compound	case	functional	shortest Ni-Mo distance [Å]	Bader charge of the Ni solute [e]	expansion normal to the boundary, relative to the clean one [Å]
Ni at the Σ3 (111)[1-10] symmetric tilt grain boundary in bcc Mo	substituting for Mo, 1.45 solute atoms per nm²	r2SCAN	2.40	-0.77	-0.12